Simulation summary

1. HfZrO4 (space group Pc), C on O's site next to Si on Hf's site, polar orthorhombic phase, Hf and Zr in alternate (001) planes, charge +2, on the O site with 2 Hf at 2.12 to 2.24 Å and 2 Zr at 2.15 to 2.26 Å: r²SCAN Bader charge of Hf (one atom 3.0 Å from the defect's centre) 2.62 e, Bader charge of Zr (one atom 3.3 Å from the defect's centre) 2.65 e, Bader charge of O (one atom 3.3 Å from the defect's centre) -1.36 e, Bader charge of O (one atom 3.4 Å from the defect's centre) -1.34 e, Bader charge of O (one atom 3.5 Å from the defect's centre) -1.35 e, Bader charge of Zr (one atom 3.5 Å from the defect's centre) 2.67 e
2. amorphous HfO2 with 6.7 F per nm², surface Hf atom (bonded to 4 O and 2 F, and to N of the adsorbate; 3.3 Å below the adsorbate-free surface's top heavy atom) beside intact adsorbed N2H4, coverage 0.84 per nm²: r2SCAN on r2SCAN+rVV10 geometries (remark: one small patch, and a learned potential made the glass; the surface is metastable, as it has a lower form; a bond of the surface opens) Bader charge of Hf (ground state) 2.67 e, Bader charge of Hf (with the core hole, counting its charge) 2.82 e
3. TaN(001)/m-HfO2(001)/TaN(001) stack, Hf atom (bonded to 5 O at 1.99 to 2.25 Å and 1 Cl at 2.52 Å; bonded to the added Cl; 3.5 Å into the monoclinic HfO2(001) from the electrode's outer plane) at Cl on O's site (2.2 Å into the monoclinic HfO2(001) from the electrode's outer plane) in a stack: r²SCAN (remark: one small model of the interface; the stack has a lower, rebuilt form) Bader charge of Hf (ground state) 2.62 e, gain of electrons on the atom with a core hole (in the bands within about 1 eV of the Fermi level) 0.73
4. MoSi2 (moly disilicide) (space group I4/mmm), cleavage along a (001) plane doped with Hf at Mo sites, C11b structure, 2.44 Hf per nm² or 1 per 4 primitive cells of the plane, neutral cell, cut between atomic planes 1.33 Å apart, with Si outermost on both sides, with Hf in the crystal before cleaving: r²SCAN Bader charge of Hf 1.25 e, shortest Hf-Si distance 2.668 Å, expansion normal to the sheet 0.10 Å
5. a-HfO2/a-SiO2 MIM structure (TiN(001) electrodes, added O dose of 1.7 × 10¹⁴ atoms/cm²), Hf atom (bonded to 7 O at 1.91 to 2.56 Å; 5.1 Å from the defect's centre; 5.1 Å into the amorphous HfO2 from the electrode's outer plane) at a Ti vacancy (in the electrode's outer plane against the amorphous HfO2) in a stack: r²SCAN (remark: one small model of the interface; the stack has a lower, rebuilt form) Bader charge of Hf (ground state) 2.68 e
6. clean Ge(100)-p(2×2) surface with asymmetric dimers, Hf atom (bonded to 3 N and 5 C, and to Ge of the surface) of intact adsorbed HfCp(NMe2)3, adsorbed at an areal density of 0.78/nm²: r2SCAN on r2SCAN+rVV10 geometries (remark: partly dissociated, with a bond stretched by over 18%; less sure, as electrons probably drifted into a level that the hole pulls down) Bader charge of Hf (with the core hole, counting its charge) 1.95 e, adsorbate's gain of Bader electrons with the core hole (which overstates the charge transfer) 0.61
7. hydroxyl-covered monoclinic ZrO2(001) with a bridging OH density of 7.5 × 10¹⁴ cm⁻², Hf atom (in C6H17HfN2O; bonded to 2 N and O, and to 3 O of the surface) of the adsorbed product of the step O-Hf(NEtMe)3* + H2O → O-Hf(NEtMe)2(OH)* + HNEtMe (earlier: Hf(NEtMe)4 binds at O-H and loses NEtMe as HNEtMe), adsorbed at an areal density of 0.93/nm²: r2SCAN on r2SCAN+rVV10 geometries (remark: the product may have lower forms) Bader charge of Hf (ground state) 2.55 e, Bader charge of Hf (with the core hole, counting its charge) 2.61 e, adsorbate's gain of Bader electrons with the core hole (which overstates the charge transfer) 0.31
8. m-HfO2(010) between two Mo(110) contacts (5.6 extra O/nm²), Hf atom (bonded to 7 O at 1.98 to 2.31 Å; bonded to the added O; 2.7 Å into the monoclinic HfO2(010) from the electrode's outer plane) at interstitial O (1.5 Å outside the electrode's outer plane) in a stack: r²SCAN (remark: one small model of the interface) Bader charge of Hf (ground state) 2.67 e, gain of electrons on the atom with a core hole (in the bands within about 1 eV of the Fermi level) 0.38